Simulation summary

At the r2SCAN+D3(BJ) level, AsSeCl in #11 shows a lowest Γ-point phonon frequency excluding acoustic modes (imaginary reported as negative) of 24.60 1/cm, an energy at which optical absorption first reaches 10 per micrometre of 2.373 eV, an optical reflectivity at a wavelength of 589 nm of 33.04 %, a 589 nm refractive index of 3.684, a k at 589 nm of 0.259 and a 193 nm refractive index of 0.833.
According to PET-OMat-S (machine-learned potential), Ag<sub>4</sub>Au<sub>5</sub>Mn in #10 (remark: not the ground state) has a lowest Γ-point phonon frequency excluding acoustic modes (imaginary reported as negative) of 39.85 1/cm.
According to MACE-MPA-0 (machine-learned potential), Sc<sub>4</sub>RuNi<sub>2</sub>Zn in #166 has a lowest Γ-point phonon frequency excluding acoustic modes (imaginary reported as negative) of 87.19 1/cm.
According to SevenNet-0 (machine-learned potential), Sr<sub>2</sub>ZrTaO<sub>6</sub> in #87 has a lowest Γ-point phonon frequency excluding acoustic modes (imaginary reported as negative) of -38.64 1/cm.
At the r2SCAN+D3(BJ) level, C<sub>4</sub>H<sub>5</sub>BrN<sub>2</sub>O in #2 (under an applied pressure of 3 GPa) shows a lowest Γ-point phonon frequency excluding acoustic modes (imaginary reported as negative) of -69.13 1/cm.
At the LDA level, HgF in I4/mmm shows a lowest Γ-point phonon frequency excluding acoustic modes (imaginary reported as negative) of 43.83 1/cm.
At the EAM (force field) level, Ti<sub>3</sub>Cu<sub>7</sub> in #12 shows a lowest Γ-point phonon frequency excluding acoustic modes (imaginary reported as negative) of 65.10 1/cm.
According to MACE-MPA-0 (machine-learned potential), Pd<sub>4</sub>NiCuSn<sub>2</sub> in #47 (sheared by +3% between the [010] and [001] axes) has a lowest Γ-point phonon frequency excluding acoustic modes (imaginary reported as negative) of 75.78 1/cm.
At the MACE-MPA-0 (machine-learned potential) level, ordered CoSe<sub>0.5</sub>S<sub>0.5</sub> in #164 shows a lowest Γ-point phonon frequency excluding acoustic modes (imaginary reported as negative) of -64.19 1/cm.
At the SevenNet-0 (machine-learned potential) level, PtCuNi in P3m1 shows a lowest Γ-point phonon frequency excluding acoustic modes (imaginary reported as negative) of 15.37 1/cm.
According to MACE-MPA-0 (machine-learned potential), Mg2GaO4 in I4/mmm has a lowest Γ-point phonon frequency excluding acoustic modes (imaginary reported as negative) of -211.9 1/cm.
At the SevenNet-l3i5 (machine-learned potential) level, RuNiCu<sub>5</sub>Al in #25 shows a lowest Γ-point phonon frequency excluding acoustic modes (imaginary reported as negative) of 94.65 1/cm.